{"compound": "α-quartz SiO2(0001) with 9.7 geminal silanols per nm²", "system": "band of the Si-O stretch of OH bonded to Si (the lower in wavenumber of 2 such; one mode per cell) at the reacting site after the step O-H* + SiMe3(NMe2) → O-SiMe3* + HNMe2, 1.4 nm² surface cell", "method": "PBEsol", "remark": "such values missed their lab check in r2SCAN+rVV10; the product may have lower forms; less sure, as it couples to atoms that were held", "harmonic frequency ω [1/cm]": 946}